Computed values

PBE gives Cd3MgO4 [Pm-3m] (remark: doubtful: it includes the strain energy of another functional's geometry) a mixing enthalpy with respect to Fm-3m MgO and Fm-3m CdO of 86.25 meV/atom.